First-principles data

[DFT (r2SCAN)] HfW2O6 [Pnma], (101) surface: E_surf = 1.75 J/m^2
[DFT (r2SCAN)] SrLa12Sn2MoO24 [P-1] (remark: the magnetic order is undecided): largest site-resolved magnetic moment = 2.16 Bohr magnetons, saturation magnetic polarisation Js = 0.07 T, energy by which FM order is favored over the best competing order = 0.0 meV per magnetic atom
[hybrid DFT (HSE06)] CuAl7Ta16O48 [Cmmm]: calculated E_gap = 0.96 eV
[DFT-PBEsol] Ca3Y2Hf7Al2Te5 [I4/mmm]: E_form = -0.90 eV atom⁻¹
[DFT (r2SCAN)] U2Ta4Al7 [R-3m]: crystal density = 10.10 g/cm^3, decomposition energy ΔEd (compound minus competing phases) = 14 meV/atom, E_coh = 5.51 eV atom⁻¹, density of states at the Fermi energy = 0.55 per eV per atom
[r2SCAN+rVV10] RbKBi(BO3)(CO3) [R-3m]: magnetization M = 0.00 μ_B/atom
[DFT (r2SCAN)] Co15Au5N4 [P-3m1]: shear modulus = 87 GPa, modulus of elasticity = 227 GPa
[DFT (r2SCAN)] B6N5 [C2/m]: magnetization M = 0.00 μ_B/atom
[r2SCAN+U] Na2PdTiO4 [I4/mmm] (remark: the magnetic order is undecided): magnetization M = 0.03 μ_B/atom
[DFT (r2SCAN)] CaY5Al2 [I4/mmm]: E_form = -0.15 eV atom⁻¹
[DFT (r2SCAN)] In7GeCAs7S32 [P1]: volume = 25.6 Å^3/atom
[hybrid DFT (HSE06)] ScO(OH) [I4/m]: calculated E_gap = 4.77 eV
[r2SCAN+rVV10] Cs3BiO3 [P213]: magnetization M = 0.00 μ_B/atom
[DFT (r2SCAN)] ScPtAl [Pnma]: electrical resistivity of a square nanowire 8 nm wide at room temperature (r2SCAN) = 37.4 uOhm cm
[DFT (r2SCAN)] HfTi2N3 [Immm]: bulk modulus B0 = 280 GPa
[DFT (r2SCAN)] half-Heusler ScNiSb(100) slab (remark: on (100), with the saddle 0.76 eV below the gas): r2SCAN H2(g) dissociative chemisorption barrier = 0 eV